Computed values

Formula & Space group & System & Theory & Remark & Result \\
\hline
gaseous GaH3(SMe2) & - & name: (dimethyl sulfide)trihydridogallium & B2GP-PLYP-D3(BJ)//ωB97X-D3(BJ) & not checked against measurements; DFT may falsely share the charge between the ion's pieces & adiabatic ionization energy (the cation is in loosely held pieces) 8.62 eV \\
Bi diffusion along the Σ5 (310)[001] symmetric tilt grain boundary in fcc Cu & - & - & RPBE & the same calculation in r2SCAN missed its lab check; may depend on the cell's width & segregation energy from its most stable site in bulk Cu (negative if bound) -1.45 eV \\
polar orthorhombic (Pca21) Hf0.5Zr0.5O2 with La on 6.25% of the cation sites and compensating vacancies on 1.56% of the O sites & - & (111) film at +3% biaxial strain, one quasi-random Hf15Zr15La2O63 cell, uniform polarization reversal with oxygen crossing the cation planes, through Pbcm & HSE06 on r²SCAN+rVV10 geometries & - & calculated band gap (at the transition state) 5.1 eV \\
(001)Ge/GeO$_2$ structure & - & O atom (bonded to 2 Ge at 1.77 Å with an angle of 125°; 5.0 Å into the amorphous GeO2 from the interface) in a stack & PBEsol ΔSCF on HSE06 geometries & atoms' shifts narrowly missed their lab check; one small model of the interface; a final state kept from drawing electrons into an empty level & core-level O 1s binding-energy shift (relative to the mean line inside the amorphous GeO2) 0.00 eV; initial-state part of the O 1s shift (relative to the mean line inside the amorphous GeO2) 0.11 eV; final-state (screening) part of the O 1s shift (relative to the mean line inside the amorphous GeO2) -0.11 eV \\
Al replacing Hf in the TiN(001)/m-HfO$_2$(010)/TiN(001) stack with 7.5 additional O per square nanometre & - & monoclinic HfO$_2$ region, 3.4 Å away from the last atomic plane of the electrode at interface 1, bonded to 7×O, 9.4×10¹³ cm⁻² & PBEsol & one site in one model; the defect moves or rebonds away from this site & number of Bader electrons that the electrode gains from the defect -0.30; Bader charge of the Al atom 2.54 e \\
monoclinic ZrO2 & P21/c & Ge on Zr's site next to interstitial O, charge -2, on the O site with 3 Zr at 2.05 to 2.16 Å & r2SCAN & - & Bader charge of O (one atom 2.7 Å from the defect's centre) -1.29 e; Bader charge of O (one atom 2.9 Å from the defect's centre) -1.32 e; Bader charge of O (one atom 3.1 Å from the defect's centre) -1.29 e; Bader charge of O (one atom 3.2 Å from the defect's centre) -1.33 e; Bader charge of Zr (one atom 3.3 Å from the defect's centre) 2.68 e; Bader charge of O (one atom 3.3 Å from the defect's centre) -1.37 e \\
cubic O$_3$Y$_2$ & Ia-3, No. 206 & Pd substituting for Y, lattice site of multiplicity 8 and Wyckoff letter a, bonded to 6 O, bond lengths averaging 2.28 Å & DD-RSH-CAM & a charge may not be stable & emission width at 300 K (electron capture at charge 0) 0.85 eV \\
shorted PbTiO$_3$-based FeCAP (P4mm phase, (001) orientation) with Pt(001) electrodes & - & 9 cation planes thick, ending in TiO2, fcc Pt strained to fit the film, abrupt single-domain model & PBEsol on r²SCAN+rVV10 geometries & the same calculation in HSE06 missed its lab check; the film is so thin that its interfaces distort its middle; a band edge is near the Fermi level in r2SCAN+rVV10, so carriers may spill into the film & electron barrier (interface that the polarization points away from) 0.58 eV; electron barrier (interface that the polarization points toward) -0.03 eV; hole barrier (interface that the polarization points away from) 1.07 eV; hole barrier (interface that the polarization points toward) 1.68 eV \\
gas-phase reaction Si2Cl6 → SiCl4 + SiCl2 & - & - & CCSD(T)//PBE0-D3(BJ) & not checked against measurements & reaction enthalpy at 298 K 139.1 kJ/mol \\
zinc blende Si$_{0.5}$Ge$_{0.5}$ & - & pair made of H at an interstitial site and a Si monovacancy, an ordered alloy, charge -2, spin 1/2, about Cs symmetry, nucleus: Si with 4 Ge at 2.40 to 2.42 Å, 6.3 Å from the atom with the most spin, mean of 2 alike & DD-PBE0 on HSE06 geometries & the isotropic part lacks core polarization & isotropic ²⁹Si hyperfine coupling a -10.8 MHz; axial ²⁹Si hyperfine coupling b (A∥ = a + 2b) -2.29 MHz \\
the gas-phase ligand exchange WO2Cl2 + Zn(C2H5)2 → WO2(C2H5)Cl + Zn(C2H5)Cl & - & - & r²SCAN-D4//ωB97X-D3(BJ) & not checked against measurements & activation enthalpy at 298 K (from separated reactants, singlet path) -7.2 kJ/mol \\
gaseous BHF2 & - & 10 Pa in 100 Pa of N2 & unimolecular rate theory on CCSD(T)//PBE0-D3(BJ) & the same calculation in ωB97M-V missed its lab check on main-group rates & log10 of the total one-step unimolecular decomposition rate in s⁻¹ (100 °C) -47.7; log10 of the total one-step unimolecular decomposition rate in s⁻¹ (200 °C) -35.1; log10 of the total one-step unimolecular decomposition rate in s⁻¹ (300 °C) -27.0; log10 of the total one-step unimolecular decomposition rate in s⁻¹ (400 °C) -21.2 \\
the reaction NbH3Cp2(g) + 2 SiH4(g) → NbSi2(s) + 5 C2H2(g) + 11/2 H2(g) & - & - & ωB97M-V with measured sublimation enthalpies and rev-vdW-DF2's formation energy of the solid & this method missed its lab check & reaction enthalpy at 298 K 8.34 eV \\
reaction Al(CH3CH(CH2)CH3)3* → Al(CH3CH(CH2)CH3)2* + CH3CH(CH2)CH3* on Al/Ni-terminated NiAl(110) precovered with 12.2 Al per nm² & - & simulation cell of 1.64 nm² in the surface plane & harmonic transition-state theory on RPBE//rev-vdW-DF2 & may be too fast, as any rise to the separated fragments isn't counted & log10 of the reaction probability per collision from the gas (300 °C) -11.1 \\
the reaction MoNI* + H* → MoN* + HI* on Mo/N-terminated β-Mo2N(001) & - & - & r²SCAN+rVV10//rev-vdW-DF2 & the same calculation in rev-vdW-DF2 missed its lab check; only an estimate, as no saddle converged & activation barrier from the separately adsorbed reactants 2.71 eV \\
gas-phase ligand exchange MoH2Cp2 + SiH2Cl2 → MoHCp2Cl + SiH3Cl & - & - & ωB97X-D3(BJ) & - & activation entropy at 298 K and 1 bar (from separated reactants, singlet path) -158.5 J/(mol K); zero-point contribution to the activation enthalpy (from separated reactants, singlet path) 2.8 kJ/mol \\
the reaction SiClOCH(CH2N(CH3)2)(CH3)* → SiOCH(CH2N(CH3)2)(CH3)* + Cl* on Ni/Si-terminated NiSi(010) (axes b < a < c) & - & - & r²SCAN+rVV10//rev-vdW-DF2 & not checked against measurements & reaction energy (each species adsorbed separately) -0.15 eV \\
gas-phase reaction SiH3N(CH3)2 → SiH3NCH3 + CH3 & - & - & CCSD(T)//PBE0-D3(BJ) & not checked against measurements & reaction enthalpy at 298 K 354.9 kJ/mol \\
Mg substituting for Ru at the Σ5 (310)[001] symmetric tilt grain boundary in CsCl-type RuAl & - & substituting for Ru 3.2 Å from the boundary plane, one solute atom per 0.84 nm² & r2SCAN & not checked against measurements & segregation energy from a substitutional site in bulk RuAl (negative if bound) 0.09 eV \\
monoclinic (P21/c) HfO2 with La on 6.25% of the cation sites and Ta on 6.25% of the cation sites & - & stress-free, one quasi-random Hf28La2Ta2O64 cell & r2SCAN & not checked against measurements & shortest edge of the pseudocubic cell 5.151 Å; middle edge of the pseudocubic cell 5.208 Å; longest edge of the pseudocubic cell 5.331 Å \\
reaction CHC* → CH* + C* on Si-terminated C54-TiSi$_2$(111) & - & - & rev-vdW-DF2 & this method missed its lab check; the surface itself rearranges & activation barrier from the adsorbed reactant 0.85 eV \\
In-Zn-O in the amorphous phase (In:Zn at. ratio 2:1) & - & O atom (bonded to 2 In and 1 Zn; to 3 In and 1 Zn without the defect; 3.61 Å from the defect) at interstitial H (charge +1; as a hydroxyl; nearest metals Zn at 2.4 Å, In at 2.7 Å, In at 2.7 Å, Zn at 2.8 Å and In at 2.9 Å) & LAK on r²SCAN geometries & such values missed their lab check; a learned potential made the glass; includes a lasting rearrangement of the glass & quadrupole coupling C_Q of ¹⁷O -2.45 MHz \\
Si$_4$Ti$_5$ & P4$_1$2$_1$2, No. 92 & - & r²SCAN+rVV10//rev-vdW-DF2 & not checked against measurements & harmonic free energy of formation at 200 °C -0.828 eV/atom; harmonic free energy of formation at 300 °C -0.824 eV/atom; harmonic free energy of formation at 400 °C -0.819 eV/atom \\
hydroxyl-terminated α-Al$_2$O$_3$(0001) at a bridging OH coverage of 15.3 nm⁻² & - & Hf atom (in H2HfO2; bonded to 2 O, and to 3 O of the surface) of the adsorbed product of the step O-H* + O-Hf(OH)3* → (O)2Hf(OH)2* + H2O (earlier: HfCl4 binds at O-H and loses Cl as HCl, then H2O replaces the grafted group's Cl with OH, releasing HCl (three times)), surface concentration Γ = 0.73 nm⁻² & r²SCAN ΔSCF on r²SCAN+rVV10 geometries & not checked against measurements; the product may have lower forms; less sure for a transition metal in a compound & core-level Hf 4f7/2 binding-energy shift (relative to Hf bonded to 4 Cl in gaseous HfCl4) -4.11 eV; initial-state part of the Hf 4f7/2 shift (relative to Hf bonded to 4 Cl in gaseous HfCl4) -3.64 eV; final-state (screening) part of the Hf 4f7/2 shift (relative to Hf bonded to 4 Cl in gaseous HfCl4) -0.47 eV \\